First-principles data

crystal; system; method; remark; Arrhenius activation energy of the gaseous product's desorption step, 250 °C [eV]; base-10 logarithm of the product desorption rate constant in s⁻¹ at 250 °C
a-SiO₂ with an OH site density of 4.1 sites/nm²; "reaction O-H* + Mo(NMe2)4 → O-Mo(NMe2)3* + HNMe2 (Mo(NMe2)4 = tetrakis(dimethylamido)molybdenum) at a full inhibitor layer of (dimethylamino)trimethylsilane (bound by SiMe3(NMe2) + H* → SiC3H9* + C2H7N; 2.8 per nm²), less one molecule per cell,, A = 1.45 nm², P = 10 Pa"; transition-state theory on optB88-vdW//r2SCAN+rVV10; "not checked against measurements; its electronic state is in doubt; one patch of a glass that a learned potential made; the slab has a lower form; with estimated vibrations"; 0.65; 12.7